Ge2 Ir2 La1 Mg1 (P-3m1) was studied in DFT (r2SCAN), where its lowest ω_opt(Γ) (< 0 if imaginary) equals 55.04 cm-1.

SrMg2InGe (I4mm) was studied in PET-OMat-S (machine-learned potential), where its lowest ω_opt(Γ) (< 0 if imaginary) equals 77.86 cm-1.

Within PET-OMat-S (machine-learned potential), BaAg2VS4 (I222) is found to have a lowest ω_opt(Γ) (< 0 if imaginary) of 34.22 cm-1.

Within DFT (PBEsol), Al2 Mn1 O8 W1 (Cmmm) is found to have a lowest ω_opt(Γ) (< 0 if imaginary) of 92.94 cm-1.

Within rigid-ion Morse (force field), O8 Sr2 Zr3 (C2/m) is found to have a lowest ω_opt(Γ) (< 0 if imaginary) of 107.0 cm-1.

Within rVV10, As1 Ge1 Se1 (C2/m) is found to have a lowest ω_opt(Γ) (< 0 if imaginary) of 40.84 cm-1.

Z-phase TaCrN was studied in MACE-MPA-0 (machine-learned potential), where its lowest ω_opt(Γ) (< 0 if imaginary) equals 74.68 cm-1.

Ru2 Si4 Zr3 (C2/m) was studied in PET-MAD-S 1.6 (machine-learned potential), where its lowest ω_opt(Γ) (< 0 if imaginary) equals 115.1 cm-1.

Within DFT (PBEsol), Ga1 O5 Sr1 Ta1 (C2/c) is found to have a lowest ω_opt(Γ) (< 0 if imaginary) of 63.93 cm-1.

Ga1 O4 Ta1 (Pbcn) was studied in DFT (PBEsol), where its lowest ω_opt(Γ) (< 0 if imaginary) equals 81.80 cm-1.

Within DFT (PBEsol), Ag2 Ba2 Sn1 (C2/c) is found to have a lowest ω_opt(Γ) (< 0 if imaginary) of 52.42 cm-1.

Within SevenNet-0 (machine-learned potential), Ca3Mg2In2 (Immm) is found to have a lowest ω_opt(Γ) (< 0 if imaginary) of 40.33 cm-1.